DFT results

L12 PdCu3 (100) surface (space group Pm-3m) by r2SCAN -> surface energy 1.75 J/m2
powellite (calcium molybdenum oxide) by a search for surface states (r²SCAN) -> computed reach of empty surface states into the gap 0.11 eV, computed reach of filled surface states into the gap 0.06 eV, computed part of the gap that surface states fill 0.17 eV